the reaction SiH3CH2CHCH2* → CH2CHCH2* + SiH3* on Co/Si-terminated CoSi(100) by harmonic transition-state theory on optB88-vdW//rev-vdW-DF2 (remark: the same calculation in rev-vdW-DF2 missed its lab check on barriers; it probably has a faster way to split) => decadic logarithm of the forward rate coefficient in s⁻¹ at 200 °C 2.1, decadic logarithm of the forward rate coefficient in s⁻¹ at 300 °C 4.1, decadic logarithm of the forward rate coefficient in s⁻¹ at 400 °C 5.5, lg(k_rev/s⁻¹) at 300 °C, site-normalised, unit coverages 3.3, log₁₀ of the surface reaction probability per collision from the gas phase at 300 °C 0.0
SnO2(110) (rutile, initially clean) following 1:2 O-to-Cl exchange of 4.7 O/nm², reaction O(surface) + 2 HCl(g) → 2 Cl(surface) + H2O(g), in-plane supercell area: 1.29 nm2 by RPBE//r2SCAN+rVV10 (remark: not checked against measurements; sensitive to the slab's thickness) => mean reaction energy between zero coverage and this coverage -0.72 eV, average reaction energy from 3.1 per nm² to this coverage 0.07 eV
ZrAu3 (Pmmn), top-surface normal (100), J in the surface plane, J ⊥ [001], single crystal, p = 0, b > a setting by r2SCAN + a Boltzmann size-effect model (remark: not checked against measurements; its bulk resistivity comes from a calculation that missed its lab check) => resistivity at 295 K for a film thickness of 5 nm 30.2 μΩ·cm, resistivity at 295 K for a film thickness of 10 nm 25.1 μΩ·cm, resistivity at 295 K for a film thickness of 20 nm 22.4 μΩ·cm
a-In–Ga–Zn–O with cation ratio In:Ga:Zn = 10:1:1, O atom (neighbours In at 2.07 Å (which has 5 O), In at 2.14 Å (6 O), In at 2.15 Å (5 O), In at 2.19 Å (6 O)), defect-free, melt-quenched sample 1, broadened by 1 eV, energy scale aligned to the experimental peak of ZnO by r2SCAN with a full core hole (remark: not checked against measurements; a learned potential made the glass) => O K-edge absorption cross section at the 1st of 4 peaks 1.00 Mb, O K-edge absorption cross section at the 2nd of 4 peaks 0.68 Mb, O K-edge NEXAFS cross section at the 3rd of 4 maxima 0.77 Mb, oxygen K-edge X-ray absorption cross section at peak 4 of 4 0.70 Mb
fragmentation of the adsorbed Al(acac)I complex into surface-bound AlI and acac species on CoAl(110) terminated by a layer of aluminum and cobalt atoms, acac: acetylacetonate by harmonic transition-state theory on RPBE//rev-vdW-DF2 (remark: a pose with a barely broken bond is lower; the saddle has no imaginary mode on a rigid slab; DFT didn't follow the whole path) => decadic logarithm of the forward rate coefficient in s⁻¹ at 200 °C -6.9, decadic logarithm of the forward rate coefficient in s⁻¹ at 300 °C -3.8, decadic logarithm of the forward rate coefficient in s⁻¹ at 400 °C -1.6
Ta-doped SnO2 (P42/mnm, 3.12% of Sn sites substituted, 8.6×10²⁰ cm⁻³), periodic dopants in charge state q = 0, undoped lattice parameters from r2SCAN, w/o SOC by TASK on r2SCAN geometries (remark: the same calculation in HSE06 missed its lab check) => calculated shift in band-gap energy when the undoped host is given as many electrons, balanced by a uniform positive background charge -0.013 eV, optical gap widening in a charged cell of the undoped host with as many extra electrons and a uniform positive background 1.193 eV, electron effective mass from the plasma frequency (undoped host in jellium, same n) 0.387 mₑ, unscreened plasma frequency of the undoped host with the same number of electrons in a jellium background 1.75 eV
cubic NiP2 (Pa-3) by rev-vdW-DF2 (remark: not checked against measurements) => formation enthalpy at 298 K including harmonic vibrational contributions, with solid Ni and black phosphorus as reference states -0.425 eV atom⁻¹
O interstitial in amorphous In-Ga-Zn-O (In:Ga:Zn = 2:1:3), at a site where it rests at charge 0 as a peroxide ion, with O bonded to In at 2.15 Å, In at 2.27 Å, and O bonded to Zn at 1.93 Å, Zn at 2.07 Å by HISS (remark: a learned potential made the glass; not checked against measurements, and a related check on crystals missed; one site in one model) => (0/-2) transition level below the conduction band 0.91 eV, (0/-2) transition level above the valence band 2.00 eV
HF adsorbed on single-layer MoS2 without a substrate, adsorbed as the whole molecule, 0.72 per square nanometre by r2SCAN+rVV10 (remark: not checked against measurements) => E_ad (negative values indicate attraction to the surface) -0.16 eV
amorphous In-Ga-Zn oxide (In:Ga:Zn = 3:1:2), O atom (bonded to 2 In and 1 Ga at 1.85 to 2.20 Å), defect-free, quenched sample 3 by r2SCAN with semicore states (remark: such values missed their lab check; a learned potential made the glass) => C_Q(¹⁷O) 5.05 MHz
reduced-density amorphous SiO2, reaction Si-O + HF → Si-F + H-O of one molecule with one Si-O bond, arithmetic mean across 3 typical bonds by r2SCAN+rVV10 (remark: this method missed its lab check on reaction energies; the glass is a bond-switching model; at some sites the attacked bond doesn't fully break) => ΔE_r with respect to the isolated gas molecule and the empty glass host (exothermic if < 0) 0.31 eV
InP (F-43m) with 6.25% of the P atoms replaced by Si (1.2×10²¹ cm⁻³), regular array of uncharged dopant atoms, r2SCAN+rVV10-optimized cell of the undoped host, spin-orbit effects omitted by TASK on r2SCAN geometries (remark: the same calculation in HSE06 missed its lab check) => calculated ΔE_g on doping (host-like band edges) -0.082 eV